DFT results

When tetragonal BiFeO3 (on the lattice of BiRuO3) is calculated with PW91, the net moment is 0.75 μB/atom. As measured, BiFeO3 (perovskite) has a saturation moment per atom of 0.01 μB (in a saturating field, 5 K, weak ferromagnetism of canted antiferromagnet, epitaxial film, SQUID magnetometry).
When CdZn3SSe3 (space group R3m) is calculated with WC, the volume is 22.8 Å³/atom.
When PbSrSn2O6 (space group P4/mmm) is calculated with DFT (PBE) (remark: doubtful), the hole mass (harmonic mean over directions) is 1.374 m_e.
We ran DFT (PBEsol) on Sr2TiN2Br2 (space group I4/mmm) (at 5 GPa) and found that its lattice constant a is 4.055 Å, its lattice constant c is 15.17 Å, its density is 5.470 g/cm³, its mean distance to the nearest neighbour is 2.384 Å, its shortest distance from Sr to its first shell of neighbours is 2.573 Å and its longest distance from Sr to its first shell of neighbours is 2.573 Å.